With optB88-vdW on rev-vdW-DF2 geometries, we obtain for an ordered monolayer of the alkyne C20H38 (R-C≡CH → RCC* + ½ H2, R = octadecyl) on bare Mo(110) (4.77 molecules per nm², 1 per cell) (remark: not checked against measurements) a reaction energy per molecule relative to the uncoated surface and gas-phase molecules (negative = favorable) of -5.28 eV.
Calculations on an ordered monolayer of the thiol C4H10S (R-SH → RS* + H*, R = butyl, H* on a surface anion) on bare rutile TiO2(110) (2.61 molecules per nm², 1 per cell) with rev-vdW-DF2 (remark: not checked against measurements; sensitive to the slab's thickness) yield a reaction energy per molecule relative to the uncoated surface and gas-phase molecules (negative = favorable) of -1.12 eV and a ΔE_rxn per unit area (vs uncoated surface + gas, negative if exothermic) of -2.9 eV/nm².
With r²SCAN+rVV10 on rev-vdW-DF2 geometries, we obtain for an ordered monolayer of the carboxylic acid C12H22O2 (R-COOH → RCOO* + H*, R = undec-10-enyl, H* on a surface anion) on bare (111)-oriented Cu2O surface (3.23 molecules per nm², 1 per cell) (remark: not checked against measurements; a non-stoichiometric surface may be more stable; protons moved, so the layer isn't quite the equation's product; includes a rearrangement of the surface) a reaction energy per molecule relative to the uncoated surface and gas-phase molecules (negative = favorable) of -2.38 eV.
With r²SCAN+rVV10 on rev-vdW-DF2 geometries, we obtain for an ordered monolayer of the phosphonic acid C11H23O3P (R-PO(OH)2 → RPO3H* + ½ H2, R = undec-10-enyl) on clean Cu(111) (3.64 molecules per nm², 1 per cell) (remark: not checked against measurements) a reaction energy per molecule relative to the uncoated surface and gas-phase molecules (negative = favorable) of -2.47 eV and a work function of the bare surface of 4.95 eV.